First-principles data

chalcopyrite BeSiN2 in I-42d was studied in r2SCAN meta-GGA (remark: without LO-TO splitting), where its highest zone-center phonon equals 902 cm-1. monoclinic Li2 O4 W1 in C2/m was studied in r2SCANh (remark: without LO-TO splitting), where its highest zone-center phonon equals 865 cm-1. CsNbWO6 in Cc was studied in r2SCAN meta-GGA (remark: without LO-TO splitting), where its highest zone-center phonon equals 967 cm-1. monoclinic Li1 O3 V1 in C2/c was studied in r2SCAN meta-GGA (remark: without LO-TO splitting), where its highest zone-center phonon equals 987 cm-1. Sr2SF2 in P-3m1 was studied in PBE0 (remark: without LO-TO splitting), where its highest zone-center phonon equals 287 cm-1. Ca3Ti2O7 in Cmc21 was studied in r2SCAN meta-GGA (remark: without LO-TO splitting), where its highest zone-center phonon equals 805 cm-1. rhombohedral Ba1 Mn4 O12 Sr3 in R-3m was studied in r2SCAN+U (remark: without LO-TO splitting), where its highest zone-center phonon equals 763 cm-1. Within HSE06 hybrid DFT, CaZn2Ti2Ta2O12 in R-3 (remark: without LO-TO splitting) is found to have a highest zone-center phonon of 777 cm-1. triclinic Mn5 O18 Ti4 in P-1 was studied in PBEsol+U (remark: without LO-TO splitting), where its highest zone-center phonon equals 781 cm-1. monoclinic N1 Nb1 O3 Ti1 in C2/m was studied in r2SCAN+U (remark: without LO-TO splitting), where its highest zone-center phonon equals 890 cm-1. CaTe in P63/mmc was studied in r2SCAN meta-GGA (remark: without LO-TO splitting), where its highest zone-center phonon equals 173 cm-1. Within r2SCAN+rVV10, PbGeTe2 in R3m (remark: without LO-TO splitting) is found to have a highest zone-center phonon of 146 cm-1. monoclinic Al5 C6 Mg3 Sc1 in Cm was studied in r2SCANh (remark: without LO-TO splitting), where its highest zone-center phonon equals 735 cm-1. Within r2SCAN meta-GGA, monoclinic As1 B1 O3 in Cc (remark: without LO-TO splitting) is found to have a highest zone-center phonon of 1420 cm-1. Within r2SCANh, BaAu2O4 in I41/a (remark: without LO-TO splitting) is found to have a highest zone-center phonon of 653 cm-1. Within r2SCANh, rhombohedral S4 Sn3 Sr1 in R3 (remark: without LO-TO splitting) is found to have a highest zone-center phonon of 272 cm-1. Within r2SCAN+U, orthorhombic Ba6 Ga2 Mg2 O30 Os1 Sr4 Ta2 W3 in Immm (remark: without LO-TO splitting) is found to have a highest zone-center phonon of 836 cm-1. Within r2SCAN+rVV10, trigonal ordered MgTe0.75S0.25 in P3m1 (remark: without LO-TO splitting) is found to have a highest zone-center phonon of 371 cm-1. tetragonal Ga1 La1 N2 in I-42d was studied in r2SCAN meta-GGA (remark: without LO-TO splitting), where its highest zone-center phonon equals 643 cm-1. Within r2SCAN meta-GGA, monoclinic Bi1 Ga1 O3 in Pc (remark: without LO-TO splitting) is found to have a highest zone-center phonon of 718 cm-1. orthorhombic In1 O3 Sb1 in Pnma was studied in r2SCANh (remark: without LO-TO splitting), where its highest zone-center phonon equals 626 cm-1. Within PBE0, triclinic Ba7 C6 Ca1 N20 O15 Si12 Sr1 in P1 (remark: without LO-TO splitting) is found to have a highest zone-center phonon of 2328 cm-1. tetragonal B4 Na2 O7 in I41cd was studied in r2SCAN meta-GGA (remark: without LO-TO splitting), where its highest zone-center phonon equals 1476 cm-1. monoclinic Al1 Ca1 Cd1 K1 S4 in Pc was studied in r2SCAN meta-GGA (remark: without LO-TO splitting), where its highest zone-center phonon equals 475 cm-1. monoclinic Li2 O5 Si2 in P21/c was studied in r2SCAN meta-GGA (remark: without LO-TO splitting), where its highest zone-center phonon equals 1159 cm-1. Within HSE06 hybrid DFT, LiLuO2 in I41/amd (remark: without LO-TO splitting) is found to have a highest zone-center phonon of 533 cm-1.